Formula; Space group; Case; Theory; Remark; Result
C₃H₅N₃O₈; Cmc2₁; at 2 GPa; rVV10; doubtful; hole mass (harmonic mean over directions) 5.407 m_e
BCdLiN₂; I-4m2; fixed LiMgBN₂ cell; r2SCAN+rVV10; -; mean electron effective mass 0.47 m_e
B₄Ta₃; Immm; sheared by +4.5% between the [100] and [001] axes; DFT-r2SCAN; -; "density of states within about 0.2 eV of the Fermi level 0.242 states/eV per atom; energy relative to the unstrained cell 13.73 meV/atom; shear stress 9.411 GPa"
ordered W₀.₅Mo₀.₅VSe₄; Cm; -2.4% biaxial strain parallel to (100); r2SCAN+D3(BJ); -; "longest distance from V to its first shell of neighbours 2.474 Å; strain normal to the (100) plane 1.502 %"
C₆Cl₄Ru₂S₆; C2/m; at 2 GPa; r2SCAN+rVV10; -; hole mass (harmonic mean over directions) 1.076 m_e
Al₂Co₃Ir₂Pt; Pmmm; -; PBEsol+DMFT; -; "largest lasting moment of a d shell in the paramagnet 0.744 μB; largest instantaneous moment of a d shell 1.609 μB; mass enhancement of the quasiparticles 1.806"
CsRbNaAs; P63mc; at 2 GPa; DFT (LDA); doubtful; hole mass (harmonic mean over directions) 2.884 m_e
Al₄S₄Si; Cc; -; DFT-PBEsol; -; formation energy -0.37 eV/atom
PtY₂Zn; P4/mmm; -; DFT-PBEsol; -; "density of states within about 0.2 eV of the Fermi level 0.606 states/eV per atom; mean Fermi velocity 4.543 10⁵ m/s; shear modulus (Hill average) 39.20 GPa; Young's modulus (Hill average) 102.2 GPa; elastic constant C11 139.5 GPa; elastic constant C12 71.86 GPa"
H₆PdRb₂; Fm-3m; -; PET-MAD-S 1.6 (machine-learned potential); -; "shear modulus (Hill average) 2.78 GPa; Young's modulus (Hill average) 7.84 GPa; elastic constant C11 20.12 GPa; elastic constant C12 11.14 GPa; elastic constant C44 2.00 GPa; Poisson's ratio (Hill average) 0.408"
IrSn₈; P-62m; -; PET-OMat-S (machine-learned potential); without LO-TO splitting; highest zone-center phonon frequency 144 cm-1
C8H14O4; P1; -1% biaxial strain in the (010) plane; r2SCAN0; doubtful: the cell may not be fully relaxed; theoretical smallest direct gap 7.994 eV
Fe₅GeW₄; P4/mmm; -; DFT-r2SCAN; -; net magnetic moment 0.86 μB/atom
AgCoNi₆; P2/m; -; EAM (force field); -; lowest optical phonon at the zone centre (negative if imaginary) 65.20 cm⁻¹
SeTe₂; P6₃mc; [0001] axis strained by +3%, remaining dimensions unchanged; r2SCAN+D3(BJ); doubtful; hole mass (harmonic mean over directions) 0.359 m_e
Nb3CrAl2B2; P3m1; -; DFT-r2SCAN; without LO-TO splitting; highest zone-center phonon frequency 667 cm-1
AlInPt; P4/nmm; under uniaxial strain of +2.25% in the [100] direction; r2SCAN-L; -; theoretical band gap 0.00 eV
MgSn4S2Te3; I4/mmm; -; DFT-r2SCAN; -; volume 28.4 Å³/atom
C3H6N8; P-1; +2% biaxial strain in the (001) plane, other dimensions held; r2SCAN+D3(BJ); doubtful; mean electron effective mass 4.22 m_e
CdPb₃S₄; R-3m; -; DFT-PBEsol; -; "elastic constant C13 51.19 GPa; elastic constant C33 92.91 GPa; elastic constant C44 35.09 GPa; Poisson's ratio (Hill average) 0.322; longitudinal speed of sound in a polycrystal 3.681 km/s; transverse speed of sound in a polycrystal 1.887 km/s"
Ti2ReS3Se3; Cm; on the lattice of Hf2ReS3Se3; DFT-HSE06; -; density of states within about 0.2 eV of the Fermi level 0.110 states/eV per atom
Li₄Sc₃Te₈Y; C2/m; -; DFT-PBEsol; -; formation energy -1.20 eV/atom
Bi₂GaSr; P4/mmm; -; TM; -; volume 28.5 Å³/atom
BaPbCoGe2; I4mm; -; DFT-r2SCAN; -; density of states within about 0.2 eV of the Fermi level 0.527 states/eV per atom